Crystal & System & Theory & Remark & Stable charge state across the Si$_{0.5}$Ge$_{0.5}$ band gap [e] \\
\hline
V_O near the interface of SiO$_2$ on Si$_{0.5}$Ge$_{0.5}$(001), Si$_{0.5}$Ge$_{0.5}$ lattice-matched in plane to Si & interface 2, depth 2.1 Å into a-SiO$_2$, 2 silicon neighbors & HSE06 & one site in one model; shallow levels aren't counted & 0.00 \\
Si dangling bond (backed by two Si and one Ge) with added H near the interface of HfO2/SiO2 on Si0.5Ge0.5(001) strained to Si & d = 0.6 Å from interface 4 into Si$_{0.5}$Ge$_{0.5}$, lower Si$_{0.5}$Ge$_{0.5}$(001)/SiO$_2$ interface & HISS & one site in one model; shallow levels aren't counted; a lower structure may be missing & 0.00 \\